Crystal	Space group	Functional	E_form [eV atom⁻¹]
Cs2Cu3NiF10	P-1, No. 2	r2SCAN+U	-2.3
GeTa3Te6	Pnma, No. 62	r2SCAN+rVV10	-0.4
Sc16Ge15MoO56	C2/m, No. 12	r2SCAN	-2.8
UFe4Al8	I4/mmm, No. 139	r2SCAN	-0.3